formula & symmetry & system & functional & result \\
\hline
BN & F-43m & vacancy of B next to a vacancy of N, charge -1, spin 1/2, about Cs symmetry, nucleus: B with 4 N at 1.51 to 1.59 Å, 1.51 Å from the atom with the most spin & HSE06 & nuclear quadrupole coupling constant of ¹¹B 0.48 MHz; asymmetry parameter of the electric-field-gradient (EFG) tensor 0.64; Voronoi atomic spin population ρ -0.008 electrons; integrated s spin density inside the atomic PAW sphere -0.004 electrons; p contribution to the site's PAW-sphere spin magnetisation -0.013 electrons \\
alpha-quartz silica & P3$_2$21 & B–C defect pair (B$_\text{Si}$–C$_\text{O}$), charge 0, spin 1/2, about C1 symmetry, nucleus: B with 2 O at 1.35 to 1.36 Å and 1 C at 1.55 Å, part of the defect, 1.55 Å from the atom with the most spin & r2SCAN on HSE06 geometries & nuclear quadrupole coupling constant of ¹¹B 4.10 MHz; Voronoi atomic spin population ρ 0.006 electrons \\